Computed values

| formula | symmetry | theory | bulk modulus B [GPa] | measured |
|---|---|---|---|---|
| rocksalt aluminum nitride | - | DFT (PBEsol) | 263 | bulk modulus 221 GPa (rocksalt) |
| AgNb2Ru3 | R-3m, #166 | PET-OMat-S (machine-learned potential) | 214 | - |